Computed values

SiAsS (No. 2), 2D form, number of layers: 1 / DFT (LDA) / theoretical minimum direct band gap: 2.142 eV
GaBPAs (No. 160), neutral B_As defect, biaxially strained by -1.2% in the (0001) plane (ordered-cell indices), supercell of 28 atoms / SCAN+rVV10 / theoretical maximum gap around the Fermi energy: 0.654 eV / theoretical energy of the lowest unoccupied state relative to the highest occupied state: 0.000 eV
Ba2Cu3O5 (No. 12), Zn_Cu defect (4-fold site), sublattice concentration 1/15 / r2SCAN+rVV10 (remark: doubtful: it includes the strain energy of another functional's geometry) / substitutional energy: -0.95 eV
Sr2MgS3(10-10) (No. 164), 7.0-Å-thick slab / r2SCAN+D3(BJ) / E_surf: 1.01 J/m2